Computed values

Compound & Symmetry & System & Functional & Remark & A$_{iso}$(⁶⁹Ga) [MHz] & b(⁶⁹Ga) (axial hf term, A∥ = a + 2b) [MHz] \\
\hline
wurtzite gallium nitride & P6$_{3}$mc, #186 & gallium-site copper, charge +1, spin 3/2, about C3v symmetry, nucleus: Ga with 4 N at 1.93 to 1.98 Å, 3.2 Å from the atom with the most spin, mean of 3 alike & DD-PBE0 on HSE06 geometries & the isotropic part lacks core polarization & -20.1 & 1.27 \\